First-principles data

- zinc-blende indium(III) phosphide, carbon–phosphorus complex (C_P–P_In), charge -1, C3v symmetry, local vibrational mode: the 6th highest of 6, mostly of atoms other than the defect's C and P, 2-fold degenerate, in a phonon gap: r2SCAN meta-GGA max. E_kin(atom)/E_kin(mode) among the 3 P atoms at 2.69 Å from the defect P 0.14, proportion of the mode's vibrational kinetic energy localised on one P neighbour 2.69 Å from the P of the defect (2nd highest of 3 such neighbours) 0.13, 3rd largest fractional contribution to the kinetic energy of the mode among the 3 phosphorus atoms 2.69 Å from the defect's phosphorus atom 0.13, fraction of the mode's kinetic energy localized on the defect's P atom 0.07, normalized kinetic energy distribution (KED) weight of the In atom contributing most to the mode out of 7 nearby 0.07, fraction of the mode's kinetic energy on a nearby In atom (2nd largest contribution among 7 such atoms) 0.06
- wurtzite gallium(III) nitride, manganese–silicon complex (Mn_Ga–Si_Ga), charge 0, Cs symmetry, local vibrational mode: the highest of 8, mainly a stretch of N-Si: r2SCAN meta-GGA fraction of the mode's kinetic energy on one N atom 1.74 Å from the defect Si atom 0.70, fraction of the mode's kinetic energy localized on the defect's Si atom 0.23, angle between the c axis and the displacement of the defect Si atom 6 deg
- hafnia in Pca2_1, tantalum–hydrogen complex (Ta_Hf–H_i), charge 0, C1 symmetry, local vibrational mode: the 3rd highest of 3: r2SCAN meta-GGA fraction of the mode's kinetic energy localized on the defect's H atom 0.94, fraction of the mode's kinetic energy on one O atom 2.21 Å from the defect H atom 0.02
- w-aluminum nitride, oxygen–sulfur complex (O_N–S_N), charge 0, C1 symmetry, local vibrational mode: the only one, in a phonon gap: r2SCAN meta-GGA fraction of the mode's kinetic energy localized on the defect's O atom 0.34, fraction of the mode's kinetic energy on one Al atom 1.78 Å from the defect O atom 0.12, fraction of the mode's kinetic energy on one Al atom 1.76 Å from the defect O atom 0.07, kinetic energy fraction of the mode localized on a N atom near the defect 0.06, fraction of the mode's kinetic energy on one Al atom 1.89 Å from the defect O atom 0.03, angle between the c axis and the displacement of the defect O atom 66 deg
- B3 aluminum arsenide, carbon–silicon complex (C_As–Si_Al), charge 0, C3v symmetry, local vibrational mode: the 5th highest of 5 found about its light atoms, in a phonon gap: r2SCAN meta-GGA (remark: further local modes may be missing) mode kinetic energy fraction on the smaller contributor of 2 nearby As atoms 0.05, KE(As)/KE(mode) for As at 2.46 Å from defect Si (maximum over 3 such atoms) 0.04, proportion of the vibrational mode's kinetic energy carried by an As neighbour 2.46 Å away from the Si of the defect (2nd greatest share of 3 such neighbours) 0.04, mode kinetic energy fraction on As at 2.46 Å from the defect Si atom (3rd highest value among 3 such neighbors) 0.04, displacement angle θ relative to ⟨111⟩ (defect Si) 1 deg